Q: What does r²SCAN give for Eu₂Zn₂GeSn (P6̄m2) (remark: doubtful: it relaxed to a cell whose proportions differ from the given one's by over 8%)?
A: The magnetic moment per atom is 2.34 μB/atom.

Task: estimate the r²SCAN result for infinite-layer nickelate GdNiO₂ (under 12 GPa).
Answer: magnetic moment per atom 1.99 μB/atom

Q: What does GGA-PBEsol give for Ni₈Ga (I4/mmm)?
A: The magnetic moment per atom is 0.34 μB/atom.

Task: estimate the GAM result for CoNi₆Sb (P4/mmm).
Answer: magnetic moment per atom 0.56 μB/atom

Task: estimate the rMS-RPBEl result for Cs₂PbCrCl₆ (Fm3̄m) (ferromagnetic configuration).
Answer: magnetic moment per atom 0.40 μB/atom

Q: What does GGA-PBEsol give for CaVO₂ (C2/m)?
A: The magnetic moment per atom is 0.00 μB/atom.

Q: What does r²SCAN give for Fe₂TeO₆ (P4₂/mnm)?
A: The magnetic moment per atom is 1.11 μB/atom.

Q: What does WC give for Rh₂CoAs (I4/mmm)?
A: The magnetic moment per atom is 0.51 μB/atom.